[DFT-PBE] monoclinic Ag₅LiSn₂ (Pm, monoclinic) (remark: doubtful: it includes the strain energy of another functional's geometry): formation energy per atom = -0.09 eV per atom
[DFT-PBEsol] wurtzite GaN, +2.4% uniaxial strain along [1-100]: lowest optical phonon frequency at Γ (imaginary shown as negative) = 137.0 1/cm
[LDA (VWN)] trigonal ordered Hf₀.₅Zr₀.₅S₂ (P-3m1, trigonal), -2.4% uniaxial strain along [1-100], other dimensions held: hole effective mass (harmonic mean over directions) = 0.549 m_0
[PET-OMat-S (machine-learned potential)] K6MnCl8 (Fm-3m): lowest optical phonon frequency at Γ (imaginary shown as negative) = 55.76 1/cm